{"formula": "gas-phase electron-impact dissociative ionization e + RhCl2 → RhCl⁺ + Cl + 2e", "xc": "PBE0-D3(BJ)//ωB97X-D3(BJ)", "remark": "not checked against measurements", "minimum energy thermochemically required for the reaction at 0 K [eV]": 12.13}
{"formula": "gas-phase dissociative electron attachment e⁻ + PbMe4 → PbMe3 + CH3⁻", "xc": "CCSD(T)//ωB97X-D3(BJ)", "remark": "not checked against measurements", "minimum energy thermochemically required for the reaction at 0 K [eV]": 2.42}
{"formula": "electron-induced dipolar dissociation of gaseous NiHBr into Br⁻ and NiH⁺", "xc": "r2SCAN-D4//ωB97X-D3(BJ)", "remark": "not checked against measurements", "minimum energy thermochemically required for the reaction at 0 K [eV]": 8.39}
{"formula": "the gas-phase dissociative electron attachment e⁻ + CBr2 → CBr⁻ + Br", "xc": "PBE0-D3(BJ)//ωB97X-D3(BJ)", "remark": "not checked against measurements", "minimum energy thermochemically required for the reaction at 0 K [eV]": 1.20}
{"formula": "the gas-phase ion-pair formation e⁻ + AlMe2(nBu) → AlMe(nBu)⁺ + CH3⁻ + e⁻", "xc": "ωB97M-V//ωB97X-D3(BJ)", "remark": "not checked against measurements", "minimum energy thermochemically required for the reaction at 0 K [eV]": 9.09}
{"formula": "reaction Mg(OH)2(g) + e⁻ → Mg(OH)(g) + OH⁻(g)", "xc": "ωB97M-V//ωB97X-D3(BJ)", "remark": "not checked against measurements", "minimum energy thermochemically required for the reaction at 0 K [eV]": 3.00}
{"formula": "reaction Zr(OH)3(g) + e⁻ → Zr(OH)2⁻(g) + OH(g)", "xc": "PBE0-D3(BJ)//ωB97X-D3(BJ)", "remark": "not checked against measurements", "minimum energy thermochemically required for the reaction at 0 K [eV]": 5.10}
{"formula": "gas-phase dissociative ionization e⁻ + AlBr3(py) → AlBr2(py)⁺ + Br + 2 e⁻", "case": "py: pyridine", "xc": "B2GP-PLYP-D3(BJ)//ωB97X-D3(BJ)", "remark": "not checked against measurements", "minimum energy thermochemically required for the reaction at 0 K [eV]": 9.99}
{"formula": "the gas-phase dissociative electron attachment e⁻ + TeMe(vinyl) → TeMe + C2H3⁻", "xc": "CCSD(T)//ωB97X-D3(BJ)", "remark": "not checked against measurements", "minimum energy thermochemically required for the reaction at 0 K [eV]": 1.95}
{"formula": "dissociative (e,2e) ionization of gas-phase InH2(NH3) to NH3⁺ and neutral InH2", "xc": "CCSD(T)//ωB97X-D3(BJ)", "remark": "not checked against measurements", "minimum energy thermochemically required for the reaction at 0 K [eV]": 10.73}
{"formula": "reaction CBr2I2(g) + e⁻ → CBr2I⁻(g) + I(g)", "xc": "B2GP-PLYP-D3(BJ)//ωB97X-D3(BJ)", "remark": "not checked against measurements", "minimum energy thermochemically required for the reaction at 0 K [eV]": -0.62}
{"formula": "dissociative ionization of gaseous TiCl2(NH2) into TiCl(NH2) + Cl⁺ + 2 e⁻ by electron impact", "xc": "CCSD(T)//ωB97X-D3(BJ)", "remark": "not checked against measurements", "minimum energy thermochemically required for the reaction at 0 K [eV]": 17.85}
{"formula": "electron-induced dipolar dissociation of gaseous TeF5 into F⁻ and TeF4⁺", "xc": "PBE0-D3(BJ)//ωB97X-D3(BJ)", "remark": "not checked against measurements", "minimum energy thermochemically required for the reaction at 0 K [eV]": 10.54}
{"formula": "the gas-phase dissociative ionization e⁻ + BH2I → BH2 + I⁺ + 2 e⁻", "xc": "r2SCAN-D4//ωB97X-D3(BJ)", "remark": "not checked against measurements", "minimum energy thermochemically required for the reaction at 0 K [eV]": 14.02}
{"formula": "gas-phase dissociative electron attachment e⁻ + SiMe2(NEt2) → SiMe2⁻ + NEt2", "xc": "ωB97M-V//ωB97X-D3(BJ)", "remark": "not checked against measurements", "minimum energy thermochemically required for the reaction at 0 K [eV]": 2.41}
{"formula": "the gas-phase dissociative electron attachment e⁻ + AsH(OMe) → As(OMe) + H⁻", "xc": "ωB97M-V//ωB97X-D3(BJ)", "remark": "not checked against measurements", "minimum energy thermochemically required for the reaction at 0 K [eV]": 2.09}
{"formula": "dissociative (e,2e) ionization of gas-phase InCl(NH3) to NH3⁺ and neutral InCl", "xc": "ωB97M-V//ωB97X-D3(BJ)", "remark": "not checked against measurements", "minimum energy thermochemically required for the reaction at 0 K [eV]": 10.55}
{"formula": "gas-phase dissociative ionization e⁻ + SeCl(NHMe) → Se(NHMe)⁺ + Cl + 2 e⁻", "xc": "CCSD(T)//ωB97X-D3(BJ)", "remark": "not checked against measurements", "minimum energy thermochemically required for the reaction at 0 K [eV]": 10.51}
{"formula": "gas-phase dissociative ionization e⁻ + Ir(MeCp)(CO)2 → Ir(MeCp)(CO) + CO⁺ + 2 e⁻", "xc": "PBE0-D3(BJ)//ωB97X-D3(BJ)", "remark": "not checked against measurements; a ground state's spin is unsure", "minimum energy thermochemically required for the reaction at 0 K [eV]": 17.05}
{"formula": "the gas-phase ion-pair formation e⁻ + RuO2F → RuO2⁺ + F⁻ + e⁻", "xc": "ωB97M-V//ωB97X-D3(BJ)", "remark": "not checked against measurements", "minimum energy thermochemically required for the reaction at 0 K [eV]": 10.60}
{"formula": "gas-phase electron-impact dissociative ionization e + Mo(O)HCl → Mo(O)H⁺ + Cl + 2e", "xc": "ωB97M-V//ωB97X-D3(BJ)", "remark": "not checked against measurements", "minimum energy thermochemically required for the reaction at 0 K [eV]": 12.54}
{"formula": "gas-phase dissociative electron attachment e⁻ + SnH2Ph → SnH2 + Ph⁻", "xc": "B2GP-PLYP-D3(BJ)//ωB97X-D3(BJ)", "remark": "not checked against measurements", "minimum energy thermochemically required for the reaction at 0 K [eV]": 1.17}
{"formula": "dissociative ionization of gaseous SiH2Cl into SiH2 + Cl⁺ + 2 e⁻ by electron impact", "xc": "B2GP-PLYP-D3(BJ)//ωB97X-D3(BJ)", "remark": "not checked against measurements", "minimum energy thermochemically required for the reaction at 0 K [eV]": 16.60}
{"formula": "Mn(O2CH)⁺ + O2CH + 2e⁻ channel in electron ionization of gas-phase Mn(O2CH)2", "xc": "ωB97M-V//ωB97X-D3(BJ)", "remark": "not checked against measurements", "minimum energy thermochemically required for the reaction at 0 K [eV]": 12.25}